[r2SCAN] TaMo6 (#12): mean Bader basin volume (Ta) = 14.9 Å³, mean Bader basin volume (Mo) = 16.1 Å³
[r²SCAN+rVV10] Li2ZnSnTe4 (#7): electrons per atom (filled shells, Zn 3d) = 10, band centre from the valence band top (filled shells, Zn 3d) = -6.60 eV, electrons per atom (filled shells, Sn 5s) = 1.4, band centre from the valence band top (filled shells, Sn 5s) = -7.78 eV, electrons per atom (filled shells, Sn 5p) = 2.2, electrons per atom (filled shells, Te 5s) = 1.8
[r²SCAN shifted to the HSE06 gap] TlBa2LaO5 (#36): refractive index at long wavelengths = 2.10, electronic permittivity = 4.42, refractive index at 589 nm = 2.22, birefringence at long wavelengths = 0.026, birefringence at 589 nm = 0.038, onset of direct absorption at 1 per μm = 2.55 eV
[r2SCAN] SrGa4Sn4 (#137): states at the Fermi level per eV per atom of its element (Sr 4d) = 0.22, states at the Fermi level per eV per atom of its element (Ga 4s) = 0.078, states at the Fermi level per eV per atom of its element (Ga 4p) = 0.18, states at the Fermi level per eV per atom of its element (Sn 5s) = 0.070, states at the Fermi level per eV per atom of its element (Sn 5p) = 0.30
[r2SCAN] Nb14VRu (#123): quadrupole coupling size (Ru) = 20.3 MHz, highest NQR line (Ru) = 6.09 MHz
[r²SCAN+U] K3Sr2NpO6 (C2/m): mean Bader basin volume (K) = 19.7 Å³, mean Bader basin volume (Sr) = 17.2 Å³, mean Bader basin volume (Np) = 15.5 Å³, mean Bader basin volume (O) = 16.9 Å³
[r²SCAN+U] Li2MnGeCl6 (#146): band centre from the valence band top (filled shells, Cl 3p) = -2.60 eV
[r²SCAN+rVV10] VSe4Br (C2/c): electron effective mass = 2.00 electron masses
[r²SCAN+U] RbCe2Cl6 (#15): electron mass (along c) = 12 m_e
[r²SCAN shifted to the HSE06 gap] MgAgAs-type TmAuSn: direct absorption at 589 nm = 47 per μm, efficiency of an ideal solar cell 0.5 μm thick by direct absorption = 0.2 %
[r2SCAN] MnGa2Se4 (I-42m): mean spins with what they induce (Mn) = 5 μB
[r2SCAN] UNi2B2C (#139): electrons per atom (filled shells, U 6d) = 2.6, band centre from the Fermi level (filled shells, U 6d) = -3.95 eV, electrons per atom (filled shells, U 5f) = 2.8, band centre from the Fermi level (filled shells, U 5f) = -0.94 eV, electrons per atom (filled shells, Ni 3d) = 8.7, band centre from the Fermi level (filled shells, Ni 3d) = -2.59 eV
[r²SCAN+rVV10] FrPd2S3 (#166): field gradient Vzz (Fr) = -16.9 ×10²¹ V/m², field gradient's asymmetry (Fr) = 0.00, field gradient Vzz (S) = -4.09 ×10²¹ V/m², field gradient's asymmetry (S) = 0.76, quadrupole coupling size (S) = 6.86 MHz, highest NQR line (S) = 3.75 MHz
[r2SCAN] Ca2InSi2 (#127): formation energy = -0.49 eV per atom
[r2SCAN] Ti2CuSi4 (#63): volume = 13.8 Å³ per atom
[r²SCAN+rVV10] La3Bi2S (#164): interband ε2 (0.5 eV) = 26, interband ε2 (0.75 eV) = 10, interband ε2 (1 eV) = 6.5, interband ε2 (1.25 eV) = 5.5, interband ε2 (1.5 eV) = 6.6, interband ε2 (2 eV) = 8.6
[r2SCAN] Mg2Rh3Zn (#65): shear modulus = 70.9 GPa, Young's modulus = 183 GPa, Poisson ratio = 0.29, density = 8.24 g/cm³, hydrostatic bulk modulus = 146 GPa, universal anisotropy index = 0.38
[r2SCAN] BaCoAl4Si2 (#123): states at the Fermi level per eV per atom of its element (Ba 5d) = 0.18, states at the Fermi level per eV per atom of its element (Co 3d) = 0.34, states at the Fermi level per eV per atom of its element (Al 3p) = 0.26, states at the Fermi level per eV per atom of its element (Si 3p) = 0.22
[r²SCAN+rVV10] RaSb2F12 (#5): electron effective mass = 0.84 electron masses
[r2SCAN] TaMoZn4 (#216): absorption of a small sphere in water (400 to 700 nm) = 10 μm²/μm³, absorption of a small sphere in water (700 to 1350 nm) = 4.2 μm²/μm³
[r2SCAN] BaCa2LaCu (#123): absorption of a small sphere in water (400 to 700 nm) = 40 μm²/μm³, absorption of a small sphere in water (700 to 1350 nm) = 7.0 μm²/μm³
[r²SCAN+rVV10] TaRuS4 (#38): interband ε2 (0.5 eV) = 0.15, interband ε2 (0.75 eV) = 0.40, interband ε2 (1 eV) = 1.1, interband ε2 (1.25 eV) = 5.3, interband ε2 (1.5 eV) = 7.3, interband ε2 (2 eV) = 7.3
[r2SCAN] CaZrV2O8 (#119): distance to the next valence band = 0.13 eV
[r2SCAN] cubic SrF2 (Fm-3m): electrons per atom (filled shells, F 2p) = 5.8, band centre from the valence band top (filled shells, F 2p) = -0.77 eV